Calculated properties

With DFT (r2SCAN), we obtain for LaBS₃ [Pna2₁] (remark: signs depend on the cell's orientation) an electronic contribution to the electro-optic coefficient r42 of -2.03 pm/V, an electronic contribution to the electro-optic coefficient r23 of -2.00 pm/V, an electronic contribution to the electro-optic coefficient r33 of 1.60 pm/V, an electronic contribution to the electro-optic coefficient r13 of 0.44 pm/V and an electronic contribution to the electro-optic coefficient r51 of 0.40 pm/V.
With DFT (r2SCAN), we obtain for SrGaAsO [P6₃mc] (remark: signs depend on the cell's orientation) an electronic contribution to the electro-optic coefficient r33 of 1.16 pm/V, an electronic contribution to the electro-optic coefficient r51 of 0.38 pm/V and an electronic contribution to the electro-optic coefficient r13 of 0.22 pm/V.